{"formula": "In vacancy close to the interface between Al2O3 and the cation-terminated (001) surface of In0.5Ga0.5As", "case": "9.3 Å into the In0.5Ga0.5As from interface 2, the lower cation-terminated (001) face of In0.5Ga0.5As against Al2O3, at a site bonded to 4 As", "xc": "HISS", "remark": "one site in one model; a metastable level in HSE06; the same calculation in HSE06 missed its lab check", "trap energy ET − EV for the -1/-2 transition, with respect to the In0.5Ga0.5As valence band [eV]": 0.56}